Computed values

Crystal; Space group; Case; Functional; Remark; Result
zinc-blende InP; -; vacancy on the indium sublattice, spin-polarized, total moment 1 μB at charge state 0 and 2 μB at charge state -1, not the lowest-energy structure but a metastable one at charge state 0; DD-r2SCAN; "the same atoms are lower as another defect; may be a broken-symmetry spin state; the spin is unsure; from an extrapolated curve; such values missed their lab check"; "relaxation energy in charge state 0, from the equilibrium geometry of charge state -1 0.32 eV; Huang–Rhys factor for lattice relaxation after the charge-state change -1 → 0, evaluated in charge state 0 27"
beta-N4Si3; P63/m; oxygen atom occupying a nitrogen lattice site, on N bonded to 3 Si at 1.73 Å on average, magnetization 0 μB per cell at charge +1 and 1 μB per cell at charge 0; HSE06; "one charge is never the lowest (negative U); one vibration describes it poorly; such values missed their lab check"; "Huang–Rhys factor for lattice relaxation after the charge-state change 0 → +1, evaluated in charge state +1 44; effective vibrational energy ħΩ of the charge +1 state along the +1/0 configuration coordinate 59 meV; effective vibrational energy ħΩ of the charge 0 state along the +1/0 configuration coordinate 40 meV; free-to-bound emission linewidth at 0 K (hole capture in charge state 0) 0.55 eV"
rutile GeO2; P42/mnm; boron interstitial, in the most stable geometry along its diffusion pathway; r²SCAN; not checked against measurements; "relaxation volume ΔV_rel of the +3 charge state, Fermi energy at the valence band edge 9.1 Å3; relaxation volume in charge state +3 with the Fermi level at the conduction band minimum 33.8 Å3"
Si2H6 on Ru/Si-terminated RuSi(110) (CsCl prototype); -; -; detailed balance with unit sticking on rev-vdW-DF2; "this method missed its lab check on binding energies; an adsorbate has partly split"; "log10 of the desorption rate constant in s⁻¹ at 200 °C -12.1; log10 of the desorption rate constant in s⁻¹ at 300 °C -6.9; log10 of the desorption rate constant in s⁻¹ at 400 °C -3.3"
Ti(0001) with a terrace F density of 3.4 per nm²; -; etch step *TiF3 + *F → TiF4(g) (the Ti is an adatom, and takes F from the terrace), periodic surface cell, 1.19 nm² in area; rev-vdW-DF2//r2SCAN+rVV10; "not checked against measurements; its electronic state is in doubt; r2SCAN+rVV10's magnetism here may be an artefact"; "ΔE_rxn (to separated products) 4.24 eV; reaction energy to the adsorbed products, before desorption 0.30 eV; desorption energy (E_des) of the gas-phase product 3.94 eV"
the gas-phase abstraction TiCpCl3 + SiH3 → TiCpCl2 + SiH3Cl; -; -; ωB97M-V//ωB97X-D3(BJ); -; "Eckart κ(T) for the highest transition state at T = 100 °C 1; Eckart κ(T) for the highest transition state at T = 200 °C 1; Eckart κ(T) for the highest transition state at T = 300 °C 1; Eckart κ(T) for the highest transition state at T = 400 °C 1"
hydrogen transfer from SiHCl* to the Sc/Si-terminated ScSi(010) surface (c < a < b axis convention) to give SiCl* and H*; -; -; RPBE//rev-vdW-DF2; "not checked against measurements; a bond is so stretched that an adsorbate may be little more than its pieces"; energy of reaction with all species adsorbed separately -0.48 eV
a-Al2O3/a-InGaZn4O7 interface with a nearby oxygen vacancy; -; 3.9 Å from interface 2 in a-Al2O3, coordinated by 4 Al; HISS; "one site in one model; a nearby site is lower; a lower state of another sort isn't counted; a lower structure may be missing; the same calculation in HSE06 missed its lab check"; effective correlation energy U for defect charge q = +1 -0.63 eV
regular network Zn-O bond near the interface of a-InGaZnO4 with an a-SiO2 overlayer; -; 0.6 Å into the amorphous SiO2 from interface 1, total charge 0, reaction: Zn-O + H2O → Zn-OH + H-O; r²SCAN; "one path at one site in one model; the bonds that change differ from those named; not checked against measurements"; "IS energy referenced to the separated reactants, neutral site and gas-phase H2O -0.33 eV; transition-state energy relative to the isolated neutral site and gas-phase H2O 1.66 eV; final-state energy relative to the isolated neutral site and gas-phase H2O 1.40 eV"
CH2CCH* → CH2C* + CH* on Al/Rh-terminated RhAl(110); -; -; rev-vdW-DF2; this method missed its lab check; transition-state energy relative to the adsorbed reactant 1.76 eV
aqueous cleavage of the Si-O bond of SiH-O at a corner of the cage Si4O6, whose other corners bear H (a cluster model of hydrogen silsesquioxane) by HF with H3O⁺; -; microsolvated by 3 additional H2O, c(preassociated etchant) = 1 mol/L, associative path; r2SCAN-D4/SMD//B3LYP-D4; this method missed its lab check; "ΔG(separated reactants → reactant complex) at 25 °C 35.1 kJ/mol; Gibbs free energy of the first transition state (Si-F bond formation and H transfer) relative to the separated reactants at 25 °C 41.4 kJ/mol; Gibbs free energy of the intermediate (adduct) relative to the separated reactants at 25 °C 40.4 kJ/mol; relative free energy of the product complex (PC) at 25 °C, with the sum of the isolated reactants set to zero -55.1 kJ/mol"
adsorbed MoO2I2 on Mo(321); -; -; RPBE//rev-vdW-DF2; the same calculation in rev-vdW-DF2 missed its lab check; "adsorption energy ΔE_ads (exothermic negative) -4.81 eV; E_form using solid Mo and HI, H2O and H2 gases as references -5.63 eV"
reaction Ir(acac)(CO)2* → Ir(acac)(CO)* + CO* on Si-terminated IrSi(011) (axes b < a < c); -; acac: acetylacetonate; r2SCAN+rVV10//rev-vdW-DF2; "the same calculation in rev-vdW-DF2 missed its lab check; the saddle has no imaginary mode on a rigid slab"; "transition-state energy relative to the adsorbed reactant 0.63 eV; TS energy vs. gas-phase reactant -2.72 eV"
gaseous GeF2Cl; -; name: chlorodifluorogermyl radical; B2GP-PLYP-D3(BJ)//ωB97X-D3(BJ); not checked against measurements; "IE_v 10.66 eV; adiabatic ionisation potential (AIP) 9.38 eV; vertical first electron affinity 2.90 eV; electron affinity E(optimized neutral) − E(optimized anion) 3.78 eV; anion vertical electron detachment energy (VEDE) 4.45 eV"
amorphous InGaZnO_x (In/Ga/Zn molar ratio 3/1/1); -; Ga atom (bonded to 4 O at 1.83 to 1.88 Å), pristine, quenched model 2; r²SCAN; "such values missed their lab check; a learned potential made the glass"; "C_Q (e²qQ/h) of ⁷¹Ga 20.4 MHz; asymmetry parameter η of the electric field gradient tensor 0.42"
p(2×2)-O/Ir(111) (0.25 ML, fcc hollow); -; "surface Ir atom (bonded to 9 Ir, and to Cl of the adsorbate; 1.2 Å below the adsorbate-free surface's top heavy atom; one of 2 alike) beside intact adsorbed WCl5, at a coverage of 0.98/nm²"; r2SCAN ΔSCF on r2SCAN+rVV10 geometries; "its lab check passed, but had no case like this; a bond of the surface opens"; "Ir 4f7/2 core-level binding energy (CLBE, Fermi-level reference, aligned to one measured peak) 60.46 eV; XPS chemical shift of Ir 4f7/2 from the substrate component -0.35 eV; Ir 4f7/2 BE shift from the substrate line (initial-state part only) -0.40 eV; final-state component of the Ir 4f7/2 CLS (referenced to the substrate line) 0.05 eV"